Al₃Sc (Pm3̄m), L12, balanced biaxial stretching of the (100) plane (equal strains), normal direction free to relax
functional: r²SCAN
remark: past the first instability in r2SCAN
distance between the Al-Sc neighbours that the load stretches most (at 10% biaxial strain): 3.176 Å
distance between the Al-Sc neighbours that the load stretches most (at 10.5% biaxial strain): 3.190 Å
distance between the Al-Sc neighbours that the load stretches most (at 11% biaxial strain): 3.205 Å
distance between the Al-Sc neighbours that the load stretches most (at 12% biaxial strain): 3.233 Å